First-principles data

We ran PET-MAD-S 1.6 (machine-learned potential) on the Al5P2As3 (100) surface (C2, monoclinic) (13.3 Å slab) and found that its specific surface energy is 1.6 J/m^2.
When the MgRh4Zn3 (11-20) surface (R-3m, rhombohedral) (6.4 Å slab) is calculated with HSE06 hybrid DFT (remark: doubtful: it includes the strain energy of another functional's geometry), the specific surface energy is 1.8 J/m^2.
When Na substituting for Zr (13-fold site) in Zr6CoSn2 (P-62m) (1 in 18) is calculated with DFT (PBEsol), the density of states N(E) averaged over approximately EF ± 0.4 eV is 0.997 states/eV per atom.
When the WMoGeSi3 (010) surface (Cmcm, orthorhombic) (11.9 Å slab) is calculated with r2SCAN meta-GGA, the mean NN distance is 2.557 Å, the height difference between the highest and lowest nuclei in the film is 10.99 Å and the shortest interatomic distance d_min is 2.431 Å.
We ran SOGGA on CdZnSe2 (R3m, rhombohedral) (remark: doubtful: it includes the strain energy of another functional's geometry) and found that its heat of formation is -0.5 eV atom⁻¹.
When a (100) surface slab of Zr4PtCu (thickness ≈ 10 Å, Hf substituted for the outermost Zr) is calculated with r2SCAN meta-GGA, the work function is 3.5 eV.
When Br substituting for S (site 3 of 7) in TaMo3S7Se (P3m1) (1 in 28) is calculated with MACE-MPA-0 (machine-learned potential) (remark: doubtful: it includes the strain energy of another functional's geometry), the substitutional energy is 0.3 eV.
We ran DFT (PBEsol) on the (10-10) surface of FeB2 (P63/mmc) (7.2 Å film) and found that its density of states N(E) averaged over approximately EF ± 0.2 eV is 0.360 states/eV per atom, its DOS spin polarization near EF is -26.83 % and its highest spin moment of any atom is 0.769 Bohr magnetons.